KSc(SeO3)2 (Pnma) by r2SCAN meta-GGA → Sc quadrupolar coupling constant C$_{Q}$ (absolute value) 4.11 MHz, position of the highest-frequency peak in the scandium NQR spectrum 0.820 MHz
InBiCs$_{2}$Br$_{6}$ (P2$_{1}$/c) by r²SCAN+rVV10 → Bi quadrupolar coupling constant C$_{Q}$ (absolute value) 28.4 MHz, position of the highest-frequency peak in the bismuth NQR spectrum 4.71 MHz, EFG V$_{zz}$ (In) 1.22 ×10²¹ V/m², EFG asymmetry parameter η at the In site 0.31, In quadrupolar coupling constant C$_{Q}$ (absolute value) 22.8 MHz, position of the highest-frequency peak in the indium NQR spectrum 3.77 MHz